Simulation summary

According to rev-vdW-DF2, the band of the O-H stretch of weakly hydrogen-bonded OH bonded to Si (the higher in wavenumber of 2 such; one mode per cell) at the reacting site before the step Mg-O-H* + Hf(NMe2)4 → Mg-O-Hf(NMe2)3* + HNMe2 (earlier: MgCp2 binds at O-H and loses Cp as CpH, then H2O replaces the grafted group's Cp with OH, releasing CpH) on α-cristobalite SiO₂(101) with a single-silanol density of 4.9 nm⁻² (slab model with a cell area of 1.6 nm²) (remark: not checked against measurements; other bonds also changed, which the equation doesn't show) has an infrared intensity (per cell, field normal to the surface) of 12 km/mol.